crystal & space group & theory & result \\
\hline
CaCrNpO6 & C2/c & DFT (r2SCAN) & nearest-neighbour bond length d(Cr–O) 1.80 Å; nearest-neighbour bond length d(Np–O) 2.01 Å; nearest-neighbour bond length d(Ca–O) 2.37 Å \\
Ti2AgSn & P4/mmm & DFT (r2SCAN) & nearest-neighbour bond length d(Ag–Sn) 2.91 Å; nearest-neighbour spacing d(Ti–Ti) 2.91 Å \\
Ti6CoN & P-1 & DFT (r2SCAN) & nearest-neighbour bond length d(Ti–N) 2.01 Å; nearest-neighbour bond length d(Ti–Co) 2.38 Å \\
palladium silver antimonide (Pd6Ag3Sb) & P2_1/m, monoclinic & DFT (r2SCAN) & nearest-neighbour bond length d(Pd–Sb) 2.59 Å; nearest-neighbour spacing d(Pd–Pd) 2.71 Å; nearest-neighbour bond length d(Pd–Ag) 2.77 Å \\
VRhIr6 & P4/mmm & DFT (r2SCAN) & nearest-neighbour spacing d(Ir–Ir) 2.68 Å; nearest-neighbour bond length d(V–Ir) 2.68 Å; nearest-neighbour bond length d(Rh–Ir) 2.70 Å \\
yttrium scandium selenide (Y5Sc3Se8) & R-3m, rhombohedral & DFT (r2SCAN) & nearest-neighbour bond length d(Sc–Se) 2.77 Å; nearest-neighbour bond length d(Y–Se) 2.83 Å \\
MgCu2-type Ru2Sm & - & DFT (r2SCAN) & nearest-neighbour spacing d(Ru–Ru) 2.68 Å; nearest-neighbour bond length d(Sm–Ru) 3.14 Å \\
AuCsBr2Cl6 & P1, triclinic & r2SCAN+rVV10 & nearest-neighbour bond length d(Br–Cl) 2.24 Å; nearest-neighbour bond length d(Au–Cl) 2.28 Å; nearest-neighbour bond length d(Cs–Cl) 3.51 Å \\
cesium vanadium selenide (Cs4V2Se7) & C2/m, monoclinic & r2SCAN+rVV10 & nearest-neighbour bond length d(V–Se) 2.23 Å; nearest-neighbour bond length d(Cs–Se) 3.44 Å \\
KFeInH6 & P312 & DFT (r2SCAN) & nearest-neighbour bond length d(Fe–H) 1.57 Å; nearest-neighbour bond length d(In–H) 2.06 Å; nearest-neighbour bond length d(K–H) 2.52 Å \\
lithium silver bromide (LiAgBr2) & P-4m2, tetragonal & r2SCAN+rVV10 & nearest-neighbour bond length d(Li–Br) 2.51 Å; nearest-neighbour bond length d(Ag–Br) 2.68 Å \\
thorium plutonium sulfide (ThPuS4) & P4/mmm, tetragonal & DFT (r2SCAN) & nearest-neighbour bond length d(Pu–S) 2.83 Å; nearest-neighbour bond length d(Th–S) 2.88 Å \\